{"compound": "m-HfO2(001), clean surface", "system": "etch step CCl4(g) → CCl3 (near the surface, with no covalent bond to it) + Cl (on 2 Hf), where the CCl3 is held as a cation (CCl4 breaking its C-Cl bond), 1.06 nm^2 surface supercell", "method": "transition-state theory on r2SCAN+rVV10", "remark": "not checked against measurements; the surface is metastable, as it has a lower form", "log10 of the rate of crossing the barrier in s⁻¹ (from the gas at 1 Torr, per free site, 25 °C)": 3.3, "log10 of the rate of crossing the barrier in s⁻¹ (from the gas at 1 Torr, per free site, 250 °C)": 2.7, "log10 of the rate of crossing the barrier in s⁻¹ (from the gas at 1 Torr, per free site, 600 °C)": 2.6, "log10 of the rate constant of crossing the barrier in s⁻¹ (from the adsorbed state, 25 °C)": 3.7, "log10 of the rate constant of crossing the barrier in s⁻¹ (from the adsorbed state, 250 °C)": 7.6, "log10 of the rate constant of crossing the barrier in s⁻¹ (from the adsorbed state, 600 °C)": 9.6}
{"compound": "reaction Al(CH3CH(CH2)CH3)2(dmap)* → Al(CH3CH(CH2)CH3)2* + dmap* on Al-terminated θ-CuAl2(001)", "system": "dmap: 1-dimethylamino-2-propoxide", "method": "harmonic transition-state theory on r2SCAN+rVV10//rev-vdW-DF2", "remark": "the same calculation in rev-vdW-DF2 missed its lab check on barriers; the barrier may be too low, as DFT didn't follow the whole path; DFT didn't follow the whole path", "log10 of the forward rate constant in s⁻¹ (200 °C)": 3.9, "log10 of the forward rate constant in s⁻¹ (300 °C)": 5.6, "log10 of the forward rate constant in s⁻¹ (400 °C)": 6.7, "log10 of the backward rate constant in s⁻¹ (300 °C, per site at unit coverages)": 3.3, "log10 of the reaction probability per collision from the gas (300 °C)": 0.0}
{"compound": "bare Cu(100) substrate", "system": "ordered monolayer of the carboxylic acid C7H6O2 (R-COOH → RCOO* + ½ H2, R = phenyl), molecules packed at 4.51 per nm², 2 to a cell", "method": "r2SCAN+rVV10 on rev-vdW-DF2 geometries", "remark": "not checked against measurements", "reaction energy per molecule (from the uncoated surface and the gas, negative if favourable) [eV]": -1.56, "work function of the uncoated surface [eV]": 4.65}
{"compound": "a-Si3N4 with 4.3 NH2/nm² and 4.3 NH/nm²", "system": "reaction N-H* + MoCl5 → N-MoCl4* + HCl at a full inhibitor layer of octylphosphonic acid (bound by OctPO3H2 + NH2* → PC8H18O3* + NH3; 4.3 per nm²), surface cell area 1.16 nm², p = 10 Pa", "method": "transition-state theory on rev-vdW-DF2//r2SCAN+rVV10", "remark": "not checked against measurements; from a constrained structure, not a true saddle; its edge-sharing tetrahedra may be unusually reactive; one patch of a glass that a learned potential made; other bonds change too; the slab has a lower form; with estimated vibrations", "log10 of the rate constant of the reaction from the adsorbed state in s⁻¹ (400 °C)": -26.4}
{"compound": "polar orthorhombic HfO2 (space group 29) with cation-site Ca at 3.12% and compensating O vacancies on 1.56% of the O sublattice", "system": "lattice-matched to the polar phase's (111) plane under -3% biaxial strain, own minimum-energy orientation, cation disorder from a single Hf31CaO63 SQS", "method": "r2SCAN", "remark": "not checked against measurements", "shortest edge of the pseudocubic cell [Å]": 4.998, "middle edge of the pseudocubic cell [Å]": 5.024, "longest edge of the pseudocubic cell [Å]": 5.184}
{"compound": "2H-AlN", "system": "B replacing N, q = -2, defect density 1×10²⁰ cm⁻³, without phonon-carrier scattering, orientational average", "method": "PBEsol (partly with r2SCAN force constants) + T-matrix and Boltzmann transport", "remark": "the same calculation in r2SCAN missed its lab check on dopants that give free carriers; the defect's scattering is probably a little low; the change in the bonds probably reaches beyond the atoms calculated", "lattice thermal conductivity at 200 K [W/(m K)]": 239, "lattice thermal conductivity at 400 K [W/(m K)]": 125, "lattice thermal conductivity at 600 K [W/(m K)]": 86.1}
{"compound": "dipolar dissociation (DD) channel e⁻ + C2H3 → H⁻ + [C2H2]⁺ + e⁻ (gas phase)", "system": "parent molecule: vinyl radical", "method": "B2GP-PLYP-D3(BJ)//ωB97X-D3(BJ)", "remark": "not checked against measurements", "thermochemical threshold energy at 0 K [eV]": 12.20}
{"compound": "bare Ru(0001)", "system": "reaction MoO2Br2 → MoOBr2* + O*, 1.01 nm² cell", "method": "RPBE//r2SCAN+rVV10", "remark": "r2SCAN+rVV10 missed its lab check on barriers; a higher saddle may lie on the way; a lower path may exist; a structure isn't fully relaxed", "transition-state energy (relative to the separated reactants) [eV]": -0.28}
{"compound": "wurtzite AlN with Lu on 16.7% of the cation sites", "system": "(0001) film at +2% biaxial strain, one quasi-random Al40Lu8N48 cell, uniform polarization reversal through the layered hexagonal structure", "method": "r2SCAN+rVV10", "remark": "not checked against measurements", "switching barrier [meV per formula unit]": 250.1, "energy of the reversed state relative to the start, with the dopants left in place [meV per formula unit]": 1.8, "spontaneous polarization (half the charge switched along c) [μC/cm²]": 111.0}
{"compound": "aqueous [Ru(C3H3NS)(H2O)5]³⁺", "system": "octahedral, doublet, ligand bound by 1 ring N; ligand, in any protonation state: thiazole", "method": "ωB97M-V/SMD//B3LYP-D4 with no outer waters", "intrinsic atomic orbital charge on Ru [e]": 1.41, "intrinsic atomic orbital charge on the thiazole ligand [e]": 0.37, "mean intrinsic atomic orbital charge per water ligand [e]": 0.25, "intrinsic atomic orbital charge on the most positive H [e]": 0.459, "spin population on Ru": 0.92}
{"compound": "the aqueous cleavage of the Ge-O bond of Ge(OH)2F-OGe(OH)3 (a cluster model of GeO2) by HF with H3O⁺", "system": "3 further explicit waters, etchant at 1 mol/L, its parts already together, associative path", "method": "r2SCAN-D4/SMD//B3LYP-D4", "remark": "this method missed its lab check; the change with temperature is unreliable", "log10 of the Eyring rate per bond in s⁻¹ (80 °C, 1 mol/L of preassociated etchant)": 7.7}
{"compound": "Al dissolved interstitially in amorphous silicon nitride SiN:H with 20% H", "system": "in charge state +1, EF = (E_VBM + E_CBM)/2, averaged over the most favourable site per cell", "method": "DD-PBE0 on r2SCAN geometries", "remark": "not checked against measurements; the glass is a bond-switching model; the guest binds to a flaw of the glass in some cells", "solution energy (against a free Al atom) [eV]": -4.23}